[BLYP] CuRhZrSc in F-43m, cubic, +1.5% equibiaxial strain in (001): density of electronic states g(E) within roughly 0.2 eV on either side of the Fermi level = 0.783 states/eV per atom, average v_F = 3.723 10⁵ m/s
[r2SCAN+SOC] TaSi in I41md, on the lattice of TaAs: density of electronic states g(E) within roughly 0.2 eV on either side of the Fermi level = 0.796 states/eV per atom, average v_F = 2.329 10⁵ m/s
[rSCAN] Zr6PdSi2 in P-62m: density of electronic states g(E) within roughly 0.2 eV on either side of the Fermi level = 0.953 states/eV per atom
[LDA] Ni2YB2C in I4/mmm, tetragonal, -2.4% equibiaxial strain in (100): density of electronic states g(E) within roughly 0.2 eV on either side of the Fermi level = 0.433 states/eV per atom